First-principles data

## LiNbWO6 [P1]
r²SCANh results
calculated minimum direct energy gap: 4.97 eV
calculated band gap including spin-orbit coupling: 4.92 eV
D_calc: 5.55 g/cm^3
decomposition energy (negative if stable): 80 meV atom⁻¹

## Bi2CdO4 [P42/mbc]
DFT-HSE06 results
calculated minimum direct energy gap: 3.81 eV

## Sn5P12S5 [Pm]
DFT-HSE06 results
calculated minimum direct energy gap: 1.07 eV

## PdU2S4 [Fdd2]
DFT-HSE06 results
calculated minimum direct energy gap: 1.11 eV

## SrLaAlHfO6 [R3]
DFT-HSE06 results
calculated minimum direct energy gap: 6.24 eV
calculated band gap including spin-orbit coupling: 6.08 eV

## In6Ga2SeS7 [Pm]
r²SCAN+rVV10 results
calculated minimum direct energy gap: 2.10 eV

## GaAlTeSe [P63mc]
r²SCAN+D4 results
calculated minimum direct energy gap: 1.58 eV

## ZnSi3ON4 [Cc]
DFT-HSE06 results
calculated minimum direct energy gap: 5.38 eV

## FeGa3As4 [P-4m2]
DFT-HSE06 results
calculated minimum direct energy gap: 1.51 eV

## Cu4Mo5O17 [P-1]
DFT-HSE06 results
calculated minimum direct energy gap: 1.70 eV

## W7Te6S8 [P-6]
HSE06+D3 results
calculated minimum direct energy gap: 1.33 eV
calculated band gap including spin-orbit coupling: 0.97 eV
D_calc: 8.84 g/cm^3
decomposition energy (negative if stable): 50 meV atom⁻¹

## Ca5Al2P6 [Pbam]
DFT-HSE06 results
calculated minimum direct energy gap: 1.19 eV